First-principles data

Ca3Au2Sb (P-3m1, no. 164) | DFT (r2SCAN) | ρλ along the worst axis: 68.7 ×10⁻¹⁶ Ω m²
Ca2AgZn (P4/mmm) | DFT (r2SCAN) | calculated E_g: 0.00 eV
Ba5Bi3F (I4/mcm, no. 140) | hybrid DFT (HSE06) | calculated E_g: 1.00 eV
Rb4OBr2 (I4/mmm, no. 139) | r2SCAN+SOC | SOC-corrected r2SCAN band gap: 0.92 eV
NbInSb (Fddd) | DFT (r2SCAN) | optical absorption per unit volume of a small spherical particle in water between 400 and 700 nm: 8.7 μm²/μm³ | optical absorption per unit volume of a small spherical particle in water between 700 and 1350 nm: 4.0 μm²/μm³
AsP3 (Cm) | r2SCAN+rVV10 | electron effective mass m* (in-plane): 0.22 m0 | electron effective mass m_n* (density of states): 0.94 m0 | electron effective density of states (Nc) at room temperature: 2.3e+19 cm⁻³ | CB1–CB2 separation: 1.20 eV | hole mass: 0.51 m0 | m_h* (∥ layers): 2.9 m0
Nb3I7Cl (P3m1, no. 156) | r2SCAN+rVV10 | modulus of the Nb atomic spin moment with SO coupling: 0.17 μB
YVPt6 (P4/mmm, no. 123) | DFT (r2SCAN) | modulus of rigidity: 89.3 GPa | E-modulus: 235 GPa | Poisson ratio: 0.32 | mass per unit volume: 17 g/cc | bulk modulus (K): 214 GPa | A_U: 0.30